First-principles data

crystal & symmetry & functional & remark & E − E(Amm2 ordering) [meV per atom] \\
\hline
BaSrZr2O6 & P4/mmm, tetragonal & rigid-ion Morse (force field) & doubtful & 0.308 \\